MgF2·5H2O (C2/c, No. 15) / r²SCAN+D3 / density: 1.86 g/cm³ / energy above competing phases: 25 meV/atom
Na3ScCl6 (P21/c) / DFT (r2SCAN) / density: 2.31 g/cm³ / energy above competing phases: -2 meV/atom / cohesive energy: 3.75 eV/atom
S2SmTl (R-3m, No. 166) / r²SCAN+rVV10 / density: 6.46 g/cm³ / energy above competing phases: -19 meV/atom
CsKO3Sn2 (R-3m, No. 166) / DFT-PBE / density: 4.21 g/cm³ / energy above competing phases: 22 meV/atom / cohesive energy: 3.88 eV/atom
Br6LiNb (R-3, No. 148) / r²SCAN+D4 / density: 4.31 g/cm³
gadolinium diiodide (P2/c, No. 13) / r²SCAN+rVV10 / density: 6.21 g/cm³ / energy above competing phases: 96 meV/atom / cohesive energy: 3.84 eV/atom / states at Fermi level: 0.57 per eV per atom
UOs2P2 (I4/mmm) / DFT (r2SCAN) / density: 14.30 g/cm³ / energy above competing phases: 47 meV/atom / cohesive energy: 6.37 eV/atom / states at Fermi level: 0.32 per eV per atom
kesterite Ag2CdSe4Sn / r²SCAN+rVV10 / density: 5.74 g/cm³ / energy above competing phases: 7 meV/atom / cohesive energy: 3.13 eV/atom; vs experiment: Ag2CdSe4Sn (orthorhombic, Cmc21): density 5.821 g/cm³ (calculated from X-ray cell)
Ba5Rh5Sn (P-6m2, No. 187) / DFT (r2SCAN) / density: 6.85 g/cm³ / cohesive energy: 3.93 eV/atom / states at Fermi level: 0.94 per eV per atom
Co2Fe2O11Sr5 (I4/mmm, No. 139) / r²SCAN+U / density: 5.23 g/cm³ / energy above competing phases: 33 meV/atom
ZrTi3Ni12 (P63/mmc) / DFT (r2SCAN) / density: 8.30 g/cm³ / energy above competing phases: 10 meV/atom / cohesive energy: 5.17 eV/atom / states at Fermi level: 0.16 per eV per atom
MnNTi3 (Pm-3m, No. 221) / DFT (r2SCAN) / density: 5.07 g/cm³ / energy above competing phases: 37 meV/atom / cohesive energy: 5.30 eV/atom / states at Fermi level: 0.52 per eV per atom